First-principles data

Within HSE06+D3(BJ), Hf3S2Se3Te (space group P3m1) (-1.6% biaxial strain in the (0001) plane) is found to have a calculated band gap E_g of 0.00 eV.
Within DD-r²SCANH, BrCl5KNaTe (space group P1) is found to have a calculated band gap E_g of 4.99 eV.
Within GGA-PBEsol, fluorite-type cobalt disilicide (space group Fm-3m) (-2% strain applied along the [111] axis) is found to have a resistivity ρ at 300 K of 9.1 μΩ-cm. As measured, unstrained CoSi2 (Fm-3m) has a resistivity of 15 μΩ cm (single crystal, 298 K, high residual resistivity from defects).
Within HSE, Cs3AgO2 (space group Ibam) is found to have a calculated direct band gap of 2.719 eV.
CsCl-type LiTl was studied in DFT-LDA, where its DOS within ~0.2 eV of E_F equals 0.313 states/eV per atom and its average electron speed at the Fermi level equals 13.46 10⁵ m/s.
Mg4VSbAs6 (space group Cm) (on the lattice of Mg4VPAs6) was studied in r²SCAN, where its ⟨d_NN⟩ equals 2.445 Å and its mean Sb-site bond distance (CN = 4) equals 2.548 Å.
Al5Hf (space group Cmmm) was studied in GGA-PBEsol, where its atomic volume equals 16.7 Å3/atom.
Within GGA-PBEsol, BeHg3S4 (space group I-42m) is found to have an electron band mass of 0.07 m_0.
MgO6SnTiZn (space group R3) was studied in rigid-ion Morse (force field), where its C44 equals 46.86 GPa, its maximum zone-centre phonon frequency ω_max of the modelled cell equals 774.4 cm-1, its energy of mixing ΔE_mix (reference states: Zn2TiSnO6 and Mg2TiSnO6, both in space group R3) equals -1.279 meV per atom, its Poisson's ratio (Hill) equals 0.306, its longitudinal wave velocity of the polycrystalline aggregate equals 6.747 km s⁻¹ and its polycrystalline transverse sound velocity equals 3.570 km s⁻¹.
Within HSE, Gd2Co2Si3Ge3 (space group C2) is found to have a formation energy per atom of -0.48 eV per atom.
Within r²SCAN, AlCoMnTa (space group F-43m) is found to have a reciprocal of the direction-averaged inverse hole effective mass of 0.667 m_0.
C3GeSi4 (space group P-43m) ((001) in-plane biaxial strain of +1%, no out-of-plane cell relaxation) was studied in TPSS, where its DOS within ~0.2 eV of E_F equals 0.133 states/eV per atom.
NiAg8 (space group I4/mmm) was studied in r²SCAN+rVV10, where its formation energy per atom equals 0.09 eV per atom.
Within mBEEF, CaIrRh3Y (space group R3m) (applied [0001]–[1-100] shear of +2.4%) is found to have a DOS within ~0.2 eV of E_F of 0.779 states/eV per atom, a ΔE vs. the undeformed cell of 1.830 meV per atom and a σ_shear of 1.364 GPa.
Within GGA-PBEsol, K4Na2PSb (space group P-6m2) is found to have a C13 of 7.63 GPa, a C33 of 30.38 GPa, a C44 of 8.92 GPa, a Poisson's ratio (Hill) of 0.246, a longitudinal wave velocity of the polycrystalline aggregate of 3.704 km s⁻¹ and a polycrystalline transverse sound velocity of 2.150 km s⁻¹.
Within GGA-PBEsol, Mn2OsSn (space group F-43m) (in the unit cell of Mn2FeSn) (remark: doubtful) is found to have a lowest Γ-point phonon frequency excluding acoustic modes (imaginary reported as negative) of 223.6 cm-1.
GaLiRh2 (space group Fm-3m) (in the unit cell of LiRh2Al) was studied in PET-OMat-S (machine-learned potential) (remark: without LO-TO splitting), where its highest-frequency Γ mode without LO–TO splitting equals 435 cm-1.
CuInPd2 (space group P4/mmm) was studied in GGA-PBEsol, where its atomic volume equals 15.0 Å3/atom.
AlZnZr (space group I4mm) was studied in HSE, where its bulk modulus equals 100 GPa.
Within DFT-LDA, Bi2CeLi3 (space group P-3m1) is found to have a formation energy per atom of -0.67 eV per atom.
Within TASK, Hg2MgSnTe4 (space group I-4) is found to have an electron band mass of 0.46 m_0.
Within r²SCAN, InOSc (space group R-3m) is found to have a lattice constant a of 3.466 Å, a c lattice constant of 30.43 Å, a theoretical density of 5.531 g/cm3 and a ⟨d_NN⟩ of 2.395 Å.
AsCa2ClS2Sr2 (space group Imm2) was studied in GGA-PBEsol (remark: doubtful), where its ε(0) equals 14.3.
Within DFT-LDA, AsCaH (space group Pnma) is found to have a formation energy per atom of -0.79 eV per atom.
Y2InO (space group R-3m) was studied in HSE, where its calculated band gap E_g equals 0.00 eV.
Ag2Cl6SnSr (space group R3) was studied in r²SCAN, where its atomic volume equals 27.7 Å3/atom.
Within GGA-PBEsol, SrCdZn (space group P4/nmm) is found to have a C33 of 50.21 GPa, a C44 of 22.23 GPa, a Poisson's ratio (Hill) of 0.294, a longitudinal wave velocity of the polycrystalline aggregate of 3.255 km s⁻¹, a polycrystalline transverse sound velocity of 1.758 km s⁻¹ and a θ_D^el of 196.5 K.
Within SCAN, B2GaNP2 (space group P3m1) is found to have a calculated direct band gap of 1.386 eV.
Within SCAN, Pb3SeSnTe3 (space group P4/mmm) is found to have a formation energy per atom of -0.37 eV per atom.
Within mBJ, CdHg3SSeTe2 (space group Cm) is found to have a calculated band gap E_g of 0.40 eV.
Within r²SCAN, Cs2S4Sn2Sr (space group C2/m) is found to have a formation energy per atom of -1.30 eV per atom.
Within GGA-PBEsol, CdMg2O4Zn (space group I-4) is found to have an electron band mass of 0.24 m_0.